With DFT (PBEsol), we obtain for intermetallic CuPtAgAl [No. 216] (remark: without LO-TO splitting) a highest zone-center phonon frequency of 227 cm⁻¹. With PET-MAD-S 1.6 (machine-learned potential), we obtain for Nb3AlN [Cmcm] (remark: without LO-TO splitting) a highest zone-center phonon frequency of 564 cm⁻¹. With PET-OMat-S (machine-learned potential), we obtain for intermetallic Fe$_{2}$Co$_{2}$Pd$_{5}$Au$_{3}$ [No. 8] (remark: without LO-TO splitting) a highest zone-center phonon frequency of 223 cm⁻¹. With MACE-MPA-0 (machine-learned potential), we obtain for intermetallic HfTa$_{3}$V$_{4}$ [No. 65] (remark: without LO-TO splitting) a highest zone-center phonon frequency of 192 cm⁻¹. Calculations on Ru2CoPt4Ag [P4/mmm] with HSE06 hybrid DFT (remark: doubtful; without LO-TO splitting) yield a highest zone-center phonon frequency of 226 cm⁻¹. Calculations on beryllium magnesium telluride (BeMg$_{4}$Te$_{5}$) [No. 82] with DFT (PBEsol) (remark: without LO-TO splitting) yield a highest zone-center phonon frequency of 421 cm⁻¹. With DFT-LDA, we obtain for zirconium niobium oxide (ZrNbO$_{4}$) [No. 166] (remark: without LO-TO splitting) a highest zone-center phonon frequency of 590 cm⁻¹. Calculations on rubidium indium telluride (RbInTe) [No. 63] with PET-OMat-S (machine-learned potential) (remark: without LO-TO splitting) yield a highest zone-center phonon frequency of 152 cm⁻¹.